r²SCAN predicts that clinopyroxene MgGeO3 in C2/c has a C44 of 92.5 GPa, a C55 of 73.3 GPa, a C66 of 67.2 GPa, a C15 of 24.0 GPa, a C25 of 24.8 GPa and a C35 of 5.3 GPa.
r²SCAN predicts that LaGa4 in Imma has a formation enthalpy of -0.48 eV per atom.
r²SCAN predicts that LaAu2As2 in Cmcm has a volume of 21.5 Å³/atom.
r²SCAN gives the 119Sn Mössbauer spectrum of Na2ZnSnO4 in P2/m an isomeric shift of Sn referred to CaSnO3 or SnO2 of 0.31 mm/s, a QS(Sn) of 0.93 mm/s, an EFG tensor eigenvalue Vzz for Sn of -10.6 ×10²¹ V/m² and an EFG asymmetry (Sn) of 0.61.
Experimentally, MgSiP2 (I-42d) has a band gap of 2.03 eV (chalcopyrite, 298 K, pseudodirect, E perpendicular to c, photoconductivity). GW (G0W0@r2SCAN) predicts that chalcopyrite MgSiP2 has a computed Eg of 2.34 eV.
r2SCAN+rVV10 gives Y6GeTe5 in C2/m a DOS-weighted average of E − EF over occupied Te 5s states of -12.76 eV, an occupation n_5p per Te atom of 4.6 and a DOS-weighted average of E − EF over occupied Te 5p states of -4.42 eV.
r²SCAN predicts that Ca4Ni2CuC5 in C2/m has a C46 of 1.0 GPa.
r²SCAN predicts that YAg2ScO4 in P-3m1 has a valence-band separation Ev1 − Ev2 of 0.00 eV.